Calculated properties

Within LDA, a (100) slab of CrIr$_{2}$Rh [#119] (thickness t = 7.5 Å) is found to have a density of electronic states g(E) within roughly 0.2 eV on either side of the Fermi level of 1.310 states/eV per atom, a spin polarization near the Fermi level of 24.42 % and a max. atomic spin moment m$_{s}$ of 3.035 μB. Within HSE06, a (100) slab of Ni$_{2}$Cu [#15] (thickness t = 9.5 Å) (remark: doubtful: it includes the strain energy of another functional's geometry) is found to have a specific surface energy of 1.6 J m⁻². Within LDA, a neutral Si vacancy (site 2 of 2) in ordered Ge$_{0.5}$Si$_{0.5}$O$_{2}$ [#47] (48-atom simulation cell, with respect to the elemental phases) (remark: doubtful: it includes the strain energy of another functional's geometry) is found to have an E$_{f}$ of 15.1 eV. Nb3Ir [Pm-3n] was studied in r2SCAN, where its density of electronic states g(E) within roughly 0.4 eV on either side of the Fermi level equals 0.690 states/eV per atom. Within WC, Ba$_{2}$CaAu [#99] is found to have a density of electronic states g(E) within roughly 0.4 eV on either side of the Fermi level of 0.931 states/eV per atom. Cu$_{2}$HgSiSe$_{2}$Te$_{2}$ [#39] was studied in TASK, where its median of the optical transition energies equals 4.075 eV. A (101)-oriented film of Fe$_{6}$Co$_{2}$N (~8 Å thick, indexed on the ordered crystal's axes) was studied in r2SCAN, where its vacuum work function equals 4.8 eV. Within r2SCAN+rVV10, a (0001) slab of Fe$_{4}$Co$_{3}$ [#166] (thickness t = 11.3 Å) is found to have a calculated bandgap energy of 0.0 eV. Within r2SCAN+rVV10+SOC, a (010) slab of MgCdHgS$_{3}$ [#44] (thickness t = 8.2 Å) is found to have a conduction band minimum below the vacuum level of 4.2 eV. Within r2SCAN+rVV10, a neutral P vacancy (site 1 of 6) in In$_{2}$Ga$_{5}$P$_{6}$As [#1] (42-atom simulation cell, with respect to the elemental phases) is found to have an E$_{f}$ of 2.9 eV. ordered CdSe$_{0.125}$Te$_{0.875}$ [#25] was studied in HSE06 (remark: doubtful), where its refractive index n (λ = 589 nm) equals 2.897, its refractive index n (λ = 193 nm) equals 2.142 and its Im(ñ) at 193 nm equals 1.851. Within HSE06, Au substituting for Ag in SrMg4AgZn2 [R-3m] (1 in 4) is found to have a substitution energy E$_{sub}$ of -1.0 eV. Within SevenNet-0 (machine-learned potential), a neutral Ga vacancy in Sr$_{6}$RhGa$_{2}$ [#157] (27-atom simulation cell, with respect to the elemental phases) is found to have an E$_{f}$ of 0.6 eV. Within vdW-DF-cx, the (010) surface of Ti3Nb [Amm2] (7.9 Å film) is found to have a vacuum work function of 2.8 eV. Within PET-OMat-S (machine-learned potential), ordered Sr$_{0.5}$Ca$_{1.5}$PtCuAl$_{4}$ [#8] is found to have a Hill shear modulus of 36.88 GPa, an E$_{VRH}$ of 91.47 GPa, a maximum zone-centre vibrational frequency of the computational cell of 326.0 cm-1, a formation energy referenced to the Amm2 phases of Sr$_{2}$PtCuAl$_{4}$ and Ca$_{2}$PtCuAl$_{4}$ of 5.025 meV/atom, a polycrystalline Poisson's ratio ν (Hill average) of 0.240 and a longitudinal acoustic velocity (polycrystalline average) of 4.739 km s⁻¹. Within HSE06, a Cu atom occupying a Ru lattice site in YRu$_{2}$GeP [#107] (1/10 substitution) is found to have a density of electronic states g(E) within roughly 0.4 eV on either side of the Fermi level of 0.300 states/eV per atom.